Simulation summary

| Compound | Space group | Method | Highest polar LO phonon frequency [1/cm] |
|---|---|---|---|
| Gd3Ga5O12 | Ia-3d | r2SCAN and HSE06 | 707 |
| Sr$_{4}$Te$_{3}$Se | P2/c, No. 13 | r2SCAN and r2SCAN+rVV10 | 178 |
| tricobalt tellurate | R3, No. 146 | r2SCAN+U and HSE06 | 703 |
| CaRuO$_{4}$ | Pbcn, No. 60 | r2SCAN and HSE06 | 835 |
| Ca$_{4}$PtO$_{6}$ | R$\bar{3}$c, No. 167 | r2SCAN | 647 |
| NdZnSbO | P4/nmm | r2SCAN | 506 |
| potassium pentafluorobismuthate(III) | Pnma, No. 62 | r2SCAN | 442 |
| B2 strontium telluride | - | r2SCAN and r2SCAN+rVV10 | 150 |